* LiMnAlF$_6$ (space group P$\bar{3}$1c): r2SCAN+U shifted to the HSE06 gap static refractive index n(0) 1.43, high-frequency dielectric constant ε$_∞$ 2.04, real part of the complex refractive index at 589 nm 1.43, zero-frequency electronic birefringence Δn(0) 0.004, birefringence at 589 nm 0.004, V$_d$ 110
* VSnSb (space group Fmmm): r2SCAN meta-GGA maximum sphere-projected spin moment 1.94 μB